First-principles data

compound; functional; remark; thermochemical threshold at 0 K [eV]
the gas-phase dissociative electron attachment e⁻ + HfCl2(OH) → HfCl(OH) + Cl⁻; CCSD(T)//ωB97X-D3(BJ); "not checked against measurements; the spin-orbit correction may lower a closed shell slightly too much"; 1.47
gas-phase dissociative ionization e⁻ + HfH(vinyl)3 → HfH(vinyl)2⁺ + C2H3 + 2 e⁻; CCSD(T)//ωB97X-D3(BJ); not checked against measurements; 9.97
the gas-phase dissociative ionization e⁻ + AlH(NHMe) → AlH + NHMe⁺ (rearranged) + 2 e⁻; r2SCAN-D4//ωB97X-D3(BJ); not checked against measurements; 9.10
gas-phase ion-pair formation e⁻ + IrCp(PMe3) → IrCp⁻ + PMe3⁺ + e⁻; r2SCAN-D4//ωB97X-D3(BJ); not checked against measurements; 9.37
the gas-phase dissociative ionization e⁻ + MoOF → MoF + O⁺ + 2 e⁻; B2GP-PLYP-D3(BJ)//ωB97X-D3(BJ); not checked against measurements; 20.32
gas-phase dissociative electron attachment e⁻ + CoCp(CO)2 → Co(CO)2 + Cp⁻; PBE0-D3(BJ)//ωB97X-D3(BJ); not checked against measurements; 1.65
dissociative electron ionisation of isolated W(CO)₅(OH₂) (products: W(CO)₅, H₂O⁺, 2 e⁻); ωB97M-V//ωB97X-D3(BJ); not checked against measurements; 13.37
gas-phase dissociative ionization e⁻ + AlH(nPr) → Al(nPr)⁺ + H + 2 e⁻; B2GP-PLYP-D3(BJ)//ωB97X-D3(BJ); not checked against measurements; 9.25